We ran PBE on Si3V2Zr3 (space group Cmcm) and found that its V/N is 17.0 A^3/atom. We ran PBE on a two-dimensional (2D) nanosheet of Ge2S5Sc2 and found that its avg. NN distance rNN is 2.609 Å, its thickness excluding van der Waals radii is 12.18 Å, its lattice parameter along the a axis is 3.788 Å and its mean Sc-site bond distance (CN = 6) is 2.632 Å. When HfN4Nb2Ti (space group Pmm2) is calculated with MACE-MPA-0 (machine-learned potential), the bulk modulus B is 300 GPa. When wurtzite mercury telluride (+2.4% biaxial strain in the (11-20) plane, other dimensions held) is calculated with BLYP, the lowest zone-center optical phonon frequency (negative if imaginary) is 23.22 cm⁻¹. We ran PBEsol on LaLi (space group Pm-3m) and found that its ΔEf is 0.18 eV/atom. We ran GFN1-xTB (tight binding) on Al3P2As (space group Imm2) (remark: without LO-TO splitting) and found that its ω_max(Γ) is 402 cm⁻¹. When HfO6SnSr2 (space group I4/m) (-2% uniaxial strain along [110]) is calculated with r2SCAN, the electron effective mass m* is 0.40 m_0. We ran PBEsol on MoN2Ti (space group P4/mmm) and found that its density of states within about 0.2 eV of the Fermi energy is 0.566 states/eV per atom and its average band velocity magnitude at EF is 5.513 10⁵ m/s. When AgInBr2 (space group P-3m1) (+1.5% biaxial strain in the (0001) plane) is calculated with optB88-vdW, the V/N is 29.5 A^3/atom. We ran CHGNet 0.3.0 (machine-learned potential) on a two-dimensional (2D) nanosheet of tungsten ditelluride (WTe2) (-1.6% uniaxial strain in its plane, at right angles to a shortest lattice vector) (remark: without LO-TO splitting) and found that its ω_max(Γ) is 198 cm⁻¹. We ran PBE+D3(BJ) on AuGaO2 (space group P3m1) and found that its V/N is 13.5 A^3/atom. We ran PBE on InO7Si2Y (space group C2) and found that its calculated band gap is 3.77 eV. When a two-dimensional (2D) nanosheet of HfSe2Te2Ti (+2.4% uniaxial strain in its plane, at right angles to a shortest lattice vector) is calculated with PBE, the lattice parameter along the a axis is 3.687 Å, the unit-cell edge length b is 6.709 Å, the avg. NN distance rNN is 2.687 Å, the thickness excluding van der Waals radii is 3.621 Å, the shortest bond length from Ti to its first coordination sphere is 2.619 Å and the d_max from Ti to its first coordination shell is 2.799 Å. When zirconium diselenide (ZrSe2) (space group P42/nmc) is calculated with LDA, the V/N is 22.8 A^3/atom. We ran PBE on Ge4NiRu (space group R-3m) and found that its density of states within about 0.2 eV of the Fermi energy is 0.473 states/eV per atom. We ran PET-OMat-S (machine-learned potential) on silica (SiO2) (space group P6222) (+0.5% biaxial strain in the (0001) plane) and found that its E_strain is 0.321 meV per atom and its mean biaxial stress (tension positive) is 0.736 GPa.